Formula	Theory	Remark	Smallest bond length between C of the adsorbate and Al of the surface [angstrom]	Smallest bond length between Cl of the adsorbate and Al of the surface [angstrom]	Maximum Al–C bond distance in the adsorbate [angstrom]	Al-Cl bond length of the adsorbed species [angstrom]
Al(CH₃)₃Cl adsorbate on Ni₂Al₃(101̄1), Al-terminated	rev-vdW-DF2	some starts fell apart, so it may be short-lived	2.08	2.48	2.33	2.31